With HSE06 on r2SCAN geometries, we obtain for an O atom (bonded to 1 Ga and 3 Zn; 3.66 Å from the defect) at an O vacancy holding one H (charge -1; as H on metal; the missing O was bonded to 2 Ga and 2 Zn; nearest metals Ga at 1.8 Å, Zn at 2.1 Å, Zn at 2.1 Å, Ga at 2.4 Å and Ga at 3.3 Å) in Ga-Zn-O in the amorphous phase (Ga:Zn at. ratio 2:1) (remark: such values missed their lab check; a learned potential made the glass; metals trap two of the electrons; includes a lasting rearrangement of the glass) a C_Q(¹⁷O) of -4.20 MHz.